Simulation summary

Q: What does DFT (r2SCAN) give for CuPt3 [P4/mmm, No. 123] (remark: doubtful)?
A: The electron-phonon resistivity at 300 K is 12.6 μΩ-cm.

Q: What does DFT (PBEsol) give for TaNbAs4 [Cm] (-1.5% uniaxial strain along [001])?
A: The lowest zone-center optical phonon frequency (negative if imaginary) is 127.5 cm⁻¹.

Q: What does DFT (PBEsol) give for Al3BSbAs3 [Amm2]?
A: The V/N is 21.7 A^3/atom.

Task: estimate the DFT (r2SCAN) result for Ir2Si3Ti3 [P-62m, No. 189].
Answer: density of states within about 0.2 eV of the Fermi energy 0.663 states/eV per atom

Task: estimate the TM result for Ba2SrSc4O9 [R-3m].
Answer: V/N 14.3 A^3/atom

Task: estimate the DFT (PBEsol) result for B2Ba2CaS2Se4 [P-1, No. 2].
Answer: heat of formation -1.24 eV/atom

Q: What does OFR2 give for Mg2SbSc [P4/mmm, No. 123]?
A: The density of states within about 0.2 eV of the Fermi energy is 0.605 states/eV per atom and the ⟨v_F⟩ is 5.240 10⁵ m/s.

Task: estimate the DFT (r2SCAN) result for Se3Ta2 [P2_1/m, No. 11] (-3% biaxial strain in the (010) plane, other dimensions held) (remark: without LO-TO splitting).
Answer: highest-frequency Γ mode without LO–TO splitting 293 cm⁻¹

Task: estimate the Stillinger-Weber (force field) result for SZn [P3m1, No. 156] (-1.5% biaxial strain in the (10-10) plane).
Answer: total energy per atom referenced to zero strain 3.048 meV atom⁻¹ and average in-plane stress (tensile positive) -1.784 GPa

Task: estimate the MACE-MPA-0 (machine-learned potential) result for Ge7Si3 [R3m] (+1.6% biaxial strain in the (11-20) plane).
Answer: V/N 22.9 A^3/atom

Task: estimate the DFT (r2SCAN) result for ordered In0.75Al0.25P0.75As0.25 [R3m, No. 160].
Answer: heat of formation -0.45 eV/atom

Q: What does DFT (PBEsol) give for Al2N4SnZn [Pm, No. 6] (remark: doubtful)?
A: The ε(0) is 10.7.

Q: What does DFT (PBEsol) give for MnMo2Ta [Immm, No. 71]?
A: The heat of formation is -0.02 eV/atom.

Task: estimate the DFT (PBEsol) result for Pd [Fm-3m, No. 225] (+1.6% uniaxial strain along [111]).
Answer: density of states within about 0.2 eV of the Fermi energy 2.193 states/eV per atom, ⟨v_F⟩ 2.975 10⁵ m/s, isotropically averaged Drude plasma energy 7.491 eV, Drude plasma frequency for light polarized in the basal plane 7.638 eV, c-axis Drude plasma frequency 7.188 eV and directionally averaged resistivity–mean free path product 4.104 10⁻¹⁶ Ω m²
Experimentally, unstrained Pd (Fm-3m) has a plasma energy of 5.5 eV, a plasma energy of 6.5 eV (crystalline, Drude fit) and a plasma energy of 6.5 eV (crystalline, Drude range up to 0.16 eV, damping 0.16 eV, optical).

Task: estimate the DFT (PBEsol) result for VW4Zr [F-43m, No. 216].
Answer: V/N 17.2 A^3/atom

Q: What does BLYP give for ordered Mg0.75Hg0.25S0.5Se0.5 [Pmm2, No. 25]?
A: The conduction-band effective mass is 0.20 mₑ.

Q: What does SevenNet-0 (machine-learned potential) give for BCoMn [Fmmm, No. 69]?
A: The V/N is 8.9 A^3/atom.

Task: estimate the MACE-MPA-0 (machine-learned potential) result for NiRu2W [P4/mmm, No. 123] (-2% uniaxial strain along [001]).
Answer: V/N 13.5 A^3/atom

Task: estimate the DFT (r2SCAN) result for Al3As5B2 [R3m, No. 160] (-2.4% biaxial strain in the (10-10) plane).
Answer: calculated minimum vertical band gap 0.569 eV

Q: What does hybrid DFT (HSE06) give for Hf3C2N [P-3m1]?
A: The K_0 is 258 GPa.

Q: What does WC give for AlCuNiTa [F-43m, No. 216]?
A: The density of states within about 0.2 eV of the Fermi energy is 0.476 states/eV per atom, the ⟨v_F⟩ is 4.416 10⁵ m/s, the Hill shear modulus is 60.90 GPa, the Young's modulus E in the Hill approximation is 165.5 GPa, the stiffness matrix element C11 is 234.1 GPa and the stiffness matrix element C12 is 176.0 GPa.

Q: What does DFT (r2SCAN) give for Ti4ZrN4 [I4/m] (-4.5% biaxial strain in the (001) plane, other dimensions held)?
A: The density of states within about 0.2 eV of the Fermi energy is 0.469 states/eV per atom, the total energy per atom referenced to zero strain is 92.92 meV atom⁻¹ and the average in-plane stress (tensile positive) is -33.46 GPa.

Q: What does HSEsol give for RhRuTi2 [Fm-3m, No. 225]?
A: The calculated band gap E_g is 0.00 eV.

Q: What does PET-OMat-S (machine-learned potential) give for NiRuW2 [Pmm2, No. 25] (-1% uniaxial strain along [001])?
A: The total energy per atom referenced to zero strain is 1.301 meV atom⁻¹ and the applied uniaxial stress (σ > 0 for tension) is -2.793 GPa.

Task: estimate the AM05 result for BaMgN2Rh2 [P4/mmm, No. 123] (remark: doubtful: it includes the strain energy of another functional's geometry).
Answer: heat of formation -0.07 eV/atom

Q: What does DFT (r2SCAN) give for Cd2LaY [Fm-3m, No. 225]?
A: The crystal density is 6.607 g/cm3, the mean NN distance is 3.331 Å, the a-axis length is 7.692 Å and the avg. NN distance at the Cd site (8 neighbors) is 3.331 Å.

Q: What does DFT (PBEsol) give for Li2O3Sn [Cmmm, No. 65]?
A: The lowest zone-center optical phonon frequency (negative if imaginary) is 225.9 cm⁻¹.

Task: estimate the DFT (r2SCAN) result for hcp Ag [P6_3/mmc, No. 194] (+6.75% shear strain between [0001] and [11-20]) (remark: without LO-TO splitting).
Answer: highest-frequency Γ mode without LO–TO splitting 166 cm⁻¹

Task: estimate the DFT (r2SCAN) result for In2Rh [P4/mmm, No. 123].
Answer: heat of formation -0.41 eV/atom

Task: estimate the DFT (PBEsol) result for LaOSn [P4/nmm, No. 129].
Answer: heat of formation -2.25 eV/atom

Task: estimate the optB88-vdW result for ordered Ge0.6Si0.4 [R-3m, No. 166].
Answer: calculated minimum vertical band gap 0.531 eV

Q: What does DFT (r2SCAN) give for BCd2ClN2 [C2/c, No. 15]?
A: The hole effective mass (harmonic mean over directions) is 0.991 mₑ.